Simulation summary

a mean-field microkinetic model on r2SCAN+rVV10//rev-vdW-DF2 (worse than guessing on published processes) run on Ir deposited on Ir(211) by thermal ALD with alternating Ir(MeCp)(CHD) and H2 pulses, doses: 10 Pa for 2 s then 100 Pa for 10 s, with 5 s purges, chd: 1,3-cyclohexadiene (remark: this model missed its lab check; every site acts as a step edge in the model; the precursor already loosens a ligand as it lands; the model has no sink for the precursor's carbon, so any that stays limits growth; unlimited, CVD-like growth from an endless supply of gas, with solid C favoured; not yet steady; may be a numerical spike) finished: net Ir growth per cycle at 100 °C = 0.51 atoms/nm²